Crystal, Symmetry, Case, Functional, Formation energy E_f [eV]
tetragonal ordered Mg0.2Cd0.8Te, I-4m2, "neutral Cd-site vacancy, in the cadmium-rich limit", r²SCAN+rVV10, 2.92
orthorhombic Ga2AlN3 (gallium aluminum nitride), Imm2, "neutral N-site vacancy, in the nitrogen-rich limit", r2SCAN, 4.57
monoclinic SnCdAg2Te2Se2, C2, "neutral Te-site vacancy, in the tellurium-rich limit", r²SCAN+rVV10, 1.52
Sc3Ir4Ga8, Fm-3m, "neutral Ga vacancy, Ga-rich", r2SCAN, 0.76
Ca2Pd2Bi, Fdd2, "neutral Ca vacancy, Ca-rich", r2SCAN, 1.89
orthorhombic BiSb2Se4, Cmcm, "neutral Bi-site vacancy, in the bismuth-rich limit", r²SCAN+rVV10, -0.72
LaNiGeN, P4/nmm, "neutral N vacancy, N-rich", r2SCAN, 2.01
orthorhombic intermetallic Ba3Pd2Zn3, Cmcm, "neutral Zn-site vacancy, in the zinc-rich limit", PBEsol, 0.63
cubic PtSbTe, P213, "neutral Sb-site vacancy, in the antimony-rich limit", r2SCAN, 1.28
orthorhombic YWN2 (yttrium tungsten nitride), Pnma, "neutral W-site vacancy, in the tungsten-rich limit", r2SCAN, 2.27
orthorhombic Ti2Sn3O10 (titanium tin oxide), Cmm2, "neutral Ti-site vacancy, in the titanium-rich limit", r2SCAN, 14.95
cubic Nb4Fe2N (niobium iron nitride), Fd-3m, "neutral N-site vacancy, in the nitrogen-rich limit", r2SCAN, 4.40
Cu2ZnSiSe4, Pmn21, "neutral Cu vacancy, Cu-rich", PBEsol, -0.03
TbCrTeO6, P-31c, "neutral Cr vacancy, Cr-rich", r²SCAN+U, 8.92
rock-salt nickel(II) oxide, -, "neutral Ni-site vacancy, in the nickel-rich limit", r2SCAN, 2.46
monoclinic CuMg2IrO6 (copper magnesium iridium oxide), P21/c, "neutral O-site vacancy, in the oxygen-rich limit", r2SCAN, 2.34